Computed values

[r2SCAN+rVV10] amorphous Si3N4 with 4.3×10¹⁴ cm⁻² NH2 and 4.3×10¹⁴ cm⁻² NH, reaction N-H* + Hf(NMe2)4 → N-Hf(NMe2)3* + HNMe2 (Hf(NMe2)4 = tetrakis(dimethylamido)hafnium) at a full inhibitor layer of 2,2,6,6-tetramethyl-3,5-heptanedione (enol) (bound by Hthd + NH2* → C11H19O2* + NH3; 1.7 per nm²), less one molecule per cell,, 1.16 nm² of surface per supercell (remark: one patch of a glass that a learned potential made; the reference layer relaxed to a lower form; the slab has a lower form): shorter reacting H-N distance at the transition state = 1.25 Å, longer reacting H-N distance at the transition state = 1.39 Å, shorter reacting Hf-N distance at the transition state = 2.26 Å, longer reacting Hf-N distance at the transition state = 2.41 Å
[r2SCAN+rVV10] amorphous SiO2 with 4.1 OH per nm², reaction O-H* + HfCp(NMe2)3 → O-Hf(C5H5)(NMe2)2* + HNMe2 (HfCp(NMe2)3 = (cyclopentadienyl)tris(dimethylamido)hafnium) at a full inhibitor layer of butyl(dimethylamino)dimethylsilane (bound by SiMe2(nBu)(NMe2) + H* → SiC6H15* + C2H7N; 2.1 per nm²), less one molecule per cell,, 1.45 nm² cell (remark: an unconfirmed saddle; one patch of a glass that a learned potential made; the slab has a lower form): dTS(H–N), reacting atoms = 1.31 Å, dTS(Hf–O), reacting atoms = 3.75 Å, dTS(O–H), reacting atoms = 1.18 Å, dTS(Hf–N), reacting atoms = 2.17 Å